Crystal, Case, Functional, Remark, ΔE for anion relaxation from the neutral equilibrium structure [eV]
gaseous ReOF2, name: difluorooxorhenium, ωB97M-V//ωB97X-D3(BJ), a ground state's spin is unsure; spin-contaminated, -0.28
gaseous IrFCl2, name: dichlorofluoroiridium, ωB97M-V//ωB97X-D3(BJ), -, -0.33